DFT results

* Sc5Co2Au (Fmmm, orthorhombic), neutral cobalt vacancy (V_Co) (site 2 of 2), supercell size: 32 atoms: DFT (r2SCAN) mean radial displacement of the defect's first coordination shell (positive outward) 0.007 Å, max. displacement of host atoms 0.295 Å
* In4GaP4As (I-4m2, tetragonal), (100) surface plane, thickness t = 8.2 Å: PBEsol+D3 calculated Eg (direct) 1.197 eV
* CaTiO3 (Imma, orthorhombic), neutral oxygen vacancy (V_O) (4-fold site), supercell size: 40 atoms: r2SCAN+D3(BJ)-ATM (remark: doubtful: the moment doesn't fit the electron count, so bands are partly filled on this k-mesh) total spin moment per cell 1.703 μB, maximum site-projected spin moment 0.201 μB
* InGa6P7 (R3m, rhombohedral), neutral gallium vacancy (V_Ga) (site 6 of 6), 42-atom simulation cell, with respect to the elemental phases: SCAN+rVV10 (remark: doubtful: it includes the strain energy of another functional's geometry) E_form 4.58 eV
* RbCrSe2 (R3m, rhombohedral), (11-20) surface plane, thickness t = 7.6 Å: DFT (r2SCAN) EA 3.06 eV
* ZrTiSn (I4/mmm), (100) surface, 4.0 Å film: DFT (r2SCAN) (remark: doubtful) WF 3.85 eV
* TiWCu (P4/nmm, tetragonal): PET-OMat-S (machine-learned potential) bulk modulus B 177 GPa
* SrZn11 (I41/amd), Hg substituting for Zn (site 1 of 3), 1 in 22: PET-OMat-S (machine-learned potential) substitution energy 0.23 eV
* ordered InP0.75Sb0.25 (P1, triclinic), tin on the antimony site (Sn_Sb), site fraction 1/4: DFT (r2SCAN) (remark: doubtful: the moment doesn't fit the electron count, so bands are partly filled on this k-mesh) total spin moment per cell 0.667 μB, maximum site-projected spin moment 0.106 μB
* BaSrPd2P2 (P-3m1, trigonal): DFT (r2SCAN) unit-cell edge length a 4.171 Å, unit cell dimension c 9.243 Å
* Sc2BiSe (R-3m, rhombohedral), tantalum on the scandium site (Ta_Sc), site fraction 1/14: r2SCAN+D3(BJ)-ATM substitution energy 3.34 eV
* Co2Ni3Al2 (C2/m, monoclinic): hybrid DFT (HSE06) D(E) averaged from about 0.2 eV below to about 0.2 eV above EF 0.280 states/eV per atom, spin polarization around the Fermi energy -14.99 %